Calculated properties

crystal, space group, case, theory, remark, theoretical VBM–CBM gap [eV], measured
Sn₃S₅Se, #156, "-2.25% biaxial strain in (0001), no Poisson relaxation", r²SCAN+D3(BJ), -, 0.89, -
FePdB₂, #38, -1.2% (001) biaxial strain, PBE, -, 0.00, -
CdSnO₂, #6, -, HSE06@PBE, -, 1.17, -
PtSSe, -, nanosheet, HSE06, -, 2.24, -
In₆GaSb₇, #160, -0.8% (0001) biaxial strain, revPBE, -, 0.00, -
SrCaFe2O6, P4/mmm, "+3% biaxial strain in the (100) plane, other dimensions held", PBE, -, 0.00, -
ordered RbBr₀.₅I₀.₅, #123, lattice parameters set to Cs₂BrI values, GW (G0W0 from PBE), -, 5.02, -
SrPbTi₂O₆, #99, -, PBE, -, 1.55, Pb0.5Sr0.5TiO3 (alloy): optical gap 3.55 eV (film)
CsPbI₃, #127, "-4.5% biaxial strain in (001), no Poisson relaxation", B3LYP, -, 2.05, -
T2-Nb₅B₂Si, -, -, PBEsol, -, 0.00, "band gap 0 eV (Mo5SiB2 type (T2 phase), a metal, no gap)"
SnSi2O6, C2, on the lattice of GeSi2O6, HSE06@PBE, -, 5.11, -
RbAgI₂, #164, -, WC, -, 2.22, -
InGa₂AlO₆, #146, -0.5% (0001) biaxial strain, LDA, -, 2.41, -
WAl₂B₂, #44, -, PBE+rVV10L, doubtful: the gap is so narrow that the bands may be crossed or inverted, 0.08, -
Co₃Pd, #187, -, RPBE, -, 0.00, -
Rb₂PdF₆, #225, "-3% biaxial strain in (001), no Poisson relaxation", HSE06@PBE, -, 4.40, -